Compound & Space group & Functional & Remark & ΔE_mix vs. P4/mmm K2AlF5 and P4/mmm Ag2AlF5 [meV/atom] \\
\hline
KAgAlF5 & Pmmm & DFT (PBEsol) & doubtful: the cell and its end members may not have kept one structure & -0.415 \\